Calculated properties

Formula & Symmetry & Case & Functional & Remark & VBM depth below vacuum [eV] \\
\hline
TlDyTe$_2$ & R-3m & (10-14) surface, terminated by Te over TlDy, from the bulk band edges & r²SCAN+rVV10 & 4f levels left out & 4.04 \\
La3Ga5HfO14 & P321 & (10-10) surface, ending in Ga over O, from the bulk band edges & HSE06 hybrid DFT & - & 8.72 \\
AgZn$_2$GaS$_4$ & I-42m & (101) surface, terminated by half a layer of Ag over S, from the bulk band edges & HSE06 hybrid DFT & - & 6.48 \\
BaSrCa$_2$Te$_4$ & P2/m & (111) surface, terminated by BaSrCa$_2$Te$_4$ over BaSrCa$_2$Te$_4$, from the bulk band edges & HSE06 hybrid DFT & - & 4.78 \\
SrGaGeH & P3m1 & (10-10) surface, terminated by Sr over Ge, from the bulk band edges & r2SCAN meta-GGA & - & 2.17 \\
BiCuOSe & P4/nmm & (101) surface, terminated by Se over CuO, from the bulk band edges & HSE06 hybrid DFT & - & 5.52 \\
KSn$_2$Cl$_5$ & I4/mcm & (102) surface, terminated by Sn over Cl, from the bulk band edges & r²SCAN+rVV10 & - & 6.26 \\
CsB9H14 & P-1 & (100) surface, ending in H (out of CsH) over half a plane of H, half a plane of H, Cs (out of CsH) and B, from the bulk band edges & r2SCAN meta-GGA & - & 5.81 \\
Nb$_2$P$_4$O$_{15}$ & P2$_1$ & (001) surface, terminated by O over 2 O, from the bulk band edges & HSE06 hybrid DFT & - & 9.84 \\
BaIn$_2$Te$_2$S$_2$ & Cccm & (010) surface, terminated by half a layer of Ba over S, from the bulk band edges & r²SCAN+rVV10 & - & 4.08 \\
ordered Ga$_{0.75}$Al$_{0.25}$P & P-43m & (110) surface, terminated by Ga$_2$P$_2$ over GaAlP$_2$, from the bulk band edges & HSE06 hybrid DFT & - & 5.91 \\
Y2SiO5 & P21/c & (100) surface, ending in O over YO, from the bulk band edges & HSE06 hybrid DFT & - & 6.93 \\
Na$_2$AgAs & Cmcm & (001) surface, terminated by half a layer of Na$_2$As over Ag, from the bulk band edges & r2SCAN meta-GGA & - & 3.49 \\
Ba$_2$LaSbO$_6$ & R-3 & (01-12) surface, terminated by 2 O over LaSb, from the bulk band edges & HSE06 hybrid DFT & - & 5.90 \\
BaTi$_6$O$_{13}$ & P-1 & (001) surface, terminated by 2 O over Ti, from the bulk band edges & r2SCAN meta-GGA & - & 7.48 \\
Ag$_3$VSe$_2$S$_2$ & Cmm2 & (201) surface, terminated by Se over Se and 3 Ag, from the bulk band edges & HSE06 hybrid DFT & - & 6.29 \\
C$_2$H$_{10}$CdCl$_4$N$_2$ & P2$_1$/c & (010) surface, terminated by HCl over H, from the bulk band edges & HSE06 hybrid DFT & - & 7.54 \\
ureyite (NaCrSi$_2$O$_6$) & - & (100) surface, terminated by half a layer of NaCr over O, from the bulk band edges & r²SCAN+U & - & 4.25 \\
AgAl5Se8 & P-42m & (001) surface, ending in half a plane of Ag over 2 Se, from the bulk band edges & r²SCAN+rVV10 & - & 5.32 \\
(1 3 0)-oriented CsDyZnSe3 surface & Cmcm, orthorhombic & Zn-terminated, with Cs beneath, from the bulk band edges & r²SCAN+rVV10 & 4f levels left out & 4.96 \\
K$_2$AgTaS$_4$ & Fddd & (001) surface, terminated by K over 2 S, from the bulk band edges & r²SCAN+rVV10 & - & 5.13 \\
MgGeAs$_2$ & I-42d & (001) surface, terminated by half a layer of As over MgGe, from the bulk band edges & HSE06 hybrid DFT & - & 5.48 \\
MgCd$_2$ZnSe$_4$ & I-4 & (102) surface, terminated by MgCd$_2$ZnSe$_3$ over Se, from the bulk band edges & r²SCAN+rVV10 & - & 6.16 \\
CaVO$_3$ & P-1 & (110) surface, terminated by O over O and Ca, from the bulk band edges & r²SCAN+U & - & 4.05 \\
CoCrO$_4$ & Cmcm & (112) surface, terminated by O over O, from the bulk band edges & r²SCAN+U & - & 7.64 \\
half-Heusler YPdSb & F-43m & (100) surface, ending in YSb over Pd, from the bulk band edges & r2SCAN meta-GGA & - & 3.37 \\
Rb3BiSe3 & P213 & (210) surface, ending in Bi over Rb, from the bulk band edges & HSE06 hybrid DFT & - & 4.56 \\
SrRuTaO6 & P312 & (10-11) surface, ending in O over O and Ru, from the bulk band edges & HSE06 hybrid DFT & - & 7.77 \\
monoclinic Bi$_4$Ti$_3$O$_{12}$ & - & (010) surface, terminated by O over 3 O, from the bulk band edges & r2SCAN meta-GGA & - & 6.59 \\
BiTiNbO$_6$ & P1 & (001) surface, terminated by half a layer of Bi over O and O, from the bulk band edges & r2SCAN meta-GGA & - & 5.83 \\
Sr$_2$Cu$_3$O$_5$ & Immm & (001) surface, terminated by SrO over CuO, from the bulk band edges & r2SCAN meta-GGA & - & 2.77 \\
La3CuSnS7 & P63 & (11-20) surface, ending in La over La and 2 S, from the bulk band edges & r2SCAN meta-GGA & - & 3.95 \\